First-principles data

## Cu3Au-type TaIr$_3$, n-type carriers
r²SCAN with spin–orbit coupling results
remark: The undoped crystal's own electrons and holes change the coefficient by 10 μV/K or more up to 10²¹ per cm³ at 300 K, up to 10²¹ at 600 K and up to 10²¹ at 900 K, and the second set's often at heavier doping and lower temperature too. Those values hang on the overlap, and on giving electrons and holes the same relaxation time
Seebeck coefficient (1e+18 cm⁻³ doping, 300 K): -1 uV/K
Seebeck coefficient (1e+19 cm⁻³ doping, 300 K): -1 uV/K
Seebeck coefficient (1e+20 cm⁻³ doping, 300 K): -1 uV/K
Seebeck coefficient (1e+21 cm⁻³ doping, 300 K): -1 uV/K

## Tl$_4$O$_3$ (thallium oxide) (P2$_1$/m), n-type carriers
HSE06 with spin–orbit coupling results
Seebeck coefficient (1e+18 cm⁻³ doping, 300 K): -380 uV/K
Seebeck coefficient (1e+19 cm⁻³ doping, 300 K): -192 uV/K
Seebeck coefficient (1e+20 cm⁻³ doping, 300 K): -63 uV/K

## SiP$_2$O$_7$ (P6$_3$/m), holes
HSE06 with spin–orbit coupling results
Seebeck coefficient (1e+18 cm⁻³ doping, 300 K): 717 uV/K
Seebeck coefficient (1e+19 cm⁻³ doping, 300 K): 519 uV/K
Seebeck coefficient (1e+20 cm⁻³ doping, 300 K): 325 uV/K
Seebeck coefficient (1e+21 cm⁻³ doping, 300 K): 154 uV/K

## Ca$_2$MgAl$_2$Si$_3$O$_{12}$ (P1), n-type carriers
r²SCAN with spin–orbit coupling results
Seebeck coefficient (1e+18 cm⁻³ doping, 300 K): -392 uV/K
Seebeck coefficient (1e+19 cm⁻³ doping, 300 K): -203 uV/K
Seebeck coefficient (1e+20 cm⁻³ doping, 300 K): -63 uV/K

## Tm(OH)2Cl (P21/m), holes
HSE06 results
Seebeck coefficient (1e+18 cm⁻³ doping, 300 K): 589 uV/K
Seebeck coefficient (1e+19 cm⁻³ doping, 300 K): 392 uV/K
Seebeck coefficient (1e+20 cm⁻³ doping, 300 K): 204 uV/K
Seebeck coefficient (1e+21 cm⁻³ doping, 300 K): 70 uV/K

## CuAu-ordered Ga$_{0.5}$Al$_{0.5}$As, holes
r²SCAN with spin–orbit coupling results
Seebeck coefficient (1e+18 cm⁻³ doping, 300 K): 470 uV/K
Seebeck coefficient (1e+19 cm⁻³ doping, 300 K): 279 uV/K
Seebeck coefficient (1e+20 cm⁻³ doping, 300 K): 121 uV/K
Seebeck coefficient (1e+21 cm⁻³ doping, 300 K): 45 uV/K

## CuGaTeSe (R3m), holes
r²SCAN with spin–orbit coupling results
remark: The undoped crystal's own electrons and holes change the coefficient by 10 μV/K or more up to 10²⁰ per cm³ at 300 K, up to 10²¹ at 600 K and up to 10²¹ at 900 K, and the second set's often at heavier doping and lower temperature too. Those values, of which some even have their sign reversed, hang on the overlap, and on giving electrons and holes the same relaxation time. r2SCAN can close a real gap. HSE06 gives these bands no gap
Seebeck coefficient (1e+18 cm⁻³ doping, 300 K): -40 uV/K
Seebeck coefficient (1e+19 cm⁻³ doping, 300 K): -40 uV/K
Seebeck coefficient (1e+20 cm⁻³ doping, 300 K): -36 uV/K
Seebeck coefficient (1e+21 cm⁻³ doping, 300 K): 24 uV/K

## BaBi$_6$O$_4$(PO$_4$)$_4$ (P$\bar{1}$), n-type carriers
HSE06 with spin–orbit coupling results
Seebeck coefficient (1e+18 cm⁻³ doping, 300 K): -683 uV/K
Seebeck coefficient (1e+19 cm⁻³ doping, 300 K): -484 uV/K
Seebeck coefficient (1e+20 cm⁻³ doping, 300 K): -286 uV/K
Seebeck coefficient (1e+21 cm⁻³ doping, 300 K): -89 uV/K

## SrSeO$_3$ (Pnma), n-type carriers
HSE06 with spin–orbit coupling results
Seebeck coefficient (1e+18 cm⁻³ doping, 300 K): -713 uV/K
Seebeck coefficient (1e+19 cm⁻³ doping, 300 K): -515 uV/K
Seebeck coefficient (1e+20 cm⁻³ doping, 300 K): -317 uV/K
Seebeck coefficient (1e+21 cm⁻³ doping, 300 K): -118 uV/K

## Pb$_2$PdCl$_6$ (lead palladium chloride) (P2$_1$/c), holes
r²SCAN with spin–orbit coupling results
Seebeck coefficient (1e+18 cm⁻³ doping, 300 K): 704 uV/K
Seebeck coefficient (1e+19 cm⁻³ doping, 300 K): 505 uV/K
Seebeck coefficient (1e+20 cm⁻³ doping, 300 K): 306 uV/K
Seebeck coefficient (1e+21 cm⁻³ doping, 300 K): 107 uV/K

## ordered In$_{0.25}$Al$_{0.75}$Te (P6$_3$mc), n-type carriers
r²SCAN with spin–orbit coupling results
remark: The undoped crystal's own electrons and holes change the coefficient by 10 μV/K or more up to 10¹⁸ per cm³ at 900 K, and the second set's often at heavier doping and lower temperature too. Those values hang on the gap, and on giving electrons and holes the same relaxation time. r2SCAN usually makes a gap too narrow. HSE06 gives these bands a gap of 1.27 eV
Seebeck coefficient (1e+18 cm⁻³ doping, 300 K): -532 uV/K
Seebeck coefficient (1e+19 cm⁻³ doping, 300 K): -336 uV/K
Seebeck coefficient (1e+20 cm⁻³ doping, 300 K): -158 uV/K
Seebeck coefficient (1e+21 cm⁻³ doping, 300 K): -56 uV/K

## Zn$_3$WN$_4$ (zinc tungsten nitride) (I$\bar{4}$2m), n-type carriers
HSE06 with spin–orbit coupling results
Seebeck coefficient (1e+18 cm⁻³ doping, 300 K): -525 uV/K
Seebeck coefficient (1e+19 cm⁻³ doping, 300 K): -328 uV/K
Seebeck coefficient (1e+20 cm⁻³ doping, 300 K): -146 uV/K
Seebeck coefficient (1e+21 cm⁻³ doping, 300 K): -47 uV/K

## Sr$_3$Ag$_2$Sc$_2$O$_5$S$_2$ (I4/mmm), n-type carriers
HSE06 with spin–orbit coupling results
Seebeck coefficient (1e+18 cm⁻³ doping, 300 K): -407 uV/K
Seebeck coefficient (1e+19 cm⁻³ doping, 300 K): -217 uV/K
Seebeck coefficient (1e+20 cm⁻³ doping, 300 K): -75 uV/K

## Ca3Cu2Zn2As4 (P-3m1), electrons
r²SCAN with spin–orbit coupling results
remark: The undoped crystal's own electrons and holes change the coefficient by 10 μV/K or more up to 10¹⁸ per cm³ at 300 K, up to 10¹⁹ at 600 K and up to 10²⁰ at 900 K, and the second set's often at heavier doping and lower temperature too. Those values, of which some even have their sign reversed, hang on the gap, and on giving electrons and holes the same relaxation time. r2SCAN usually makes a gap too narrow. HSE06 gives these bands a gap of 0.61 eV
Seebeck coefficient (1e+18 cm⁻³ doping, 300 K): -344 uV/K
Seebeck coefficient (1e+19 cm⁻³ doping, 300 K): -204 uV/K
Seebeck coefficient (1e+20 cm⁻³ doping, 300 K): -115 uV/K
Seebeck coefficient (1e+21 cm⁻³ doping, 300 K): -56 uV/K

## LuTa$_3$O$_9$ (lutetium tantalum oxide) (P2$_1$/m), n-type carriers
r²SCAN with spin–orbit coupling results
Seebeck coefficient (1e+18 cm⁻³ doping, 300 K): -595 uV/K
Seebeck coefficient (1e+19 cm⁻³ doping, 300 K): -399 uV/K
Seebeck coefficient (1e+20 cm⁻³ doping, 300 K): -215 uV/K
Seebeck coefficient (1e+21 cm⁻³ doping, 300 K): -71 uV/K

## Cd(N$_2$H$_5$)$_2$(SO$_4$)$_2$ (P$\bar{1}$), n-type carriers
HSE06 with spin–orbit coupling results
Seebeck coefficient (1e+18 cm⁻³ doping, 300 K): -472 uV/K
Seebeck coefficient (1e+19 cm⁻³ doping, 300 K): -277 uV/K
Seebeck coefficient (1e+20 cm⁻³ doping, 300 K): -108 uV/K
Seebeck coefficient (1e+21 cm⁻³ doping, 300 K): -25 uV/K